Simulation summary

Within PBEsol, NaAuF₄ (space group P4/mbm) is found to have a formation energy of -1.7 eV per atom.